| Compound | Symmetry | Case | Theory | Remark | Result |
|---|---|---|---|---|---|
| clean Si-Co-Si trilayer-terminated CoSi₂(111) | - | surface Si atom (bonded to 3 Co and 2 Si, and to F of the adsorbate; 0.1 Å above the adsorbate-free surface's top heavy atom; one of 2 alike) beside reacted SF6 (split into F3S (on Co) and 3 × F (on Si)), coverage 0.91 per nm² | r²SCAN ΔSCF on r²SCAN+rVV10 geometries | its lab check passed, but had no case like this; other products may be lower | Si 2p3/2 binding energy (referenced to the Fermi level, calibrated to one measured line) 100.09 eV; Si 2p3/2 CLS relative to the substrate component 0.70 eV; initial-state Si 2p3/2 chemical shift referenced to the substrate signal 0.51 eV; Si 2p3/2 final-state shift vs. the substrate line 0.19 eV |
| gas-phase reaction GeF3(OH) → GeF2(OH) + F | - | - | r²SCAN-D4//PBE0-D3(BJ) | - | BDE at 298 K 509.9 kJ mol⁻¹ |
| iridium | Fm3̄m, #225 | C_i-N_i defect pair, 108-site supercell | RPBE on rescaled r²SCAN geometries | not checked against measurements; may not be converged with the cell's size; only an order of magnitude, with no vibrational entropy | base-10 logarithm of the mass-action constant for pair formation at 100 °C (dilute solution, concentrations per host atom) 1.7; base-10 logarithm of the mass-action constant for pair formation at 400 °C (dilute solution, concentrations per host atom) 1.4 |
| PhSH adsorbed on Si(100)-(2×1), with one OH and one H on each dimer, and every OH on the same side of the row | - | coverage 0.85 per nm², intact | r²SCAN+rVV10 | - | smallest H-acceptor separation among surface-donated O-H···S hydrogen bonds 2.38 angstrom |
| Zn and Si co-doped wurtzite AlN (8.33% and 8.33% of cation sites, respectively) | - | (0001) film at -3% biaxial strain, one quasi-random Al40Zn4Si4N48 cell | r2SCAN | not checked against measurements | √(C33^D/ρ) 11.31 km s⁻¹ |
| polar orthorhombic Hf₀.₅Zr₀.₅O₂ (space group 29) with cation-site La at 12.5% and compensating O vacancies on 3.12% of the O sublattice | - | (001) film at +2% biaxial strain, one quasi-random Hf14Zr14La4O62 cell, single domain, axis 1 the long one and 3 along the polarization as counted from fluorite | r²SCAN+rVV10 | the polar phase is strongly distorted | frozen-ion piezoelectric constant e33 0.42 C m⁻²; e33 (internal-strain contribution) -1.64 C m⁻²; clamped-ion component C33 of the elastic tensor 395 GPa |
| regular Al-Sn bond near the interface of amorphous Al2O3 on SnO(001) | - | 0.7 Å into the SnO from interface 1, total charge 0, reaction: Al-Sn + H2 → Al-H + H-Sn | RPBE + transition-state theory with a kT/h prefactor | one path at one site in one model; the reactants have a lower arrangement; not checked against measurements | order of magnitude, log10(k/s⁻¹), of the forward rate with zero-point vibrational energy correction at 125 °C -22.0; order of magnitude, log10(k/s⁻¹), of the forward rate with zero-point vibrational energy correction at 400 °C -7.5 |
| columbium | Im3̄m, #229 | phosphorus at an interstitial site | r²SCAN + defect scattering theory | - | residual resistivity per atomic percent in the dilute limit 8.76 μΩ cm per at.% |
| gaseous RhCp(CO) | - | name: carbonyl(cyclopentadienyl)rhodium | r²SCAN-D4//ωB97X-D3(BJ) | not checked against measurements; a ground state's spin is unsure | ionisation energy (vertical) 6.89 eV; adiabatic ionization energy 6.81 eV; VEA 1.28 eV; adiabatic electron affinity 1.65 eV |
| monoclinic hafnium(IV) oxide | - | nitrogen atom occupying an oxygen lattice site, on the O site with 3 Hf neighbours at a mean 2.08 Å, net spin 0 μB at charge +3 and 1 μB at charge +2, in a metastable form at charge +3 | HSE06 + one-dimensional multiphonon theory | one charge is never the lowest (negative U); a lower electronic state was found; the host also self-traps holes; the repulsion is overstated; such values missed their lab check badly, and real capture can be far faster | σp(T = 300 K) for direct multiphonon capture of a hole at a defect of charge +2 2.2e-21 cm²; σp(T = 150 K) for direct multiphonon capture of a hole at a defect of charge +2 7.2e-24 cm²; σp(T = 450 K) for direct multiphonon capture of a hole at a defect of charge +2 3.6e-20 cm²; direct multiphonon rate coefficient for hole capture at T = 300 K into the defect with initial charge q = +2 1.4e-14 cm³/s; thermal activation energy of σp near 300 K, hole capture by the defect in charge state +2 0.20 eV |
| gas-phase dissociative electron attachment e⁻ + HfBr(NMe2) → Hf(NMe2) + Br⁻ | - | - | B2GP-PLYP-D3(BJ)//ωB97X-D3(BJ) | not checked against measurements; the spin-orbit correction may lower a closed shell slightly too much | 0 K thermochemical limit for the reaction 1.41 eV |
| hydroxylated monoclinic ZrO2(-111), with 4.5 bridging OH per nm² | - | reaction O-H* + Zr(NMe2)4 → O-Zr(NMe2)3* + HNMe2 (Zr(NMe2)4 = tetrakis(dimethylamido)zirconium) at a full inhibitor layer of (dimethylamino)trimethylsilane (bound by SiMe3(NMe2) + H* → SiC3H9* + C2H7N; 3.0 per nm²), less one molecule per cell,, 1.33 nm² cell | optB88-vdW//r²SCAN+rVV10 | not checked against measurements | reaction energy with the products still adsorbed, referenced to the separated reactants -1.95 eV; reaction energy including product desorption, relative to the separated reactants -1.17 eV |
| gas-phase dissociative ionization e⁻ + GaBr3(py) → GaBr3⁺ + pyridine + 2 e⁻ | - | py: pyridine | r²SCAN-D4//ωB97X-D3(BJ) | not checked against measurements | 0 K thermochemical limit for the reaction 11.62 eV |
| tetragonal Hf₀.₅Zr₀.₅O₂ (P42/nmc) whose cation sites are 6.25% La and 3.12% Ge and whose O sites are 1.56% vacant for charge compensation | - | stress-free, one quasi-random Zr15Hf14La2GeO63 cell | r²SCAN+rVV10 | - | ρ 8.014 g/cm^3; effective frequency of the polar lattice vibrations 218 cm⁻¹ |
| amorphous InGaZnO4 | - | In atom (bonded to 6 O; 3.79 Å from the defect) at an O vacancy (charge 0; the missing O was bonded to 2 In and 2 Zn; nearest metals In at 1.4 Å, Zn at 1.8 Å, In at 2.4 Å, Zn at 2.8 Å and In at 3.8 Å) | HSE06 on r²SCAN geometries | such values missed their lab check, which had only other elements; a learned potential made the glass | quadrupole coupling constant C_Q of ¹¹⁵In 242 MHz |
| a-InGaZnO (In:Ga:Zn = 4:2:3) | - | O atom (bonded to 2 In and 2 Zn; 3.50 Å from the defect) at interstitial H (charge -1; as a hydroxyl; nearest metals Zn at 2.3 Å, Ga at 2.5 Å, Zn at 2.6 Å, In at 2.8 Å and Zn at 2.9 Å) | HSE06 on r²SCAN geometries | such values missed their lab check; a learned potential made the glass; it may ionize in a larger cell; metals trap two of the electrons, and in HSE06 such forms are almost never as stable as charge +1; includes a lasting rearrangement of the glass | oxygen-17 quadrupolar coupling C_Q 4.55 MHz |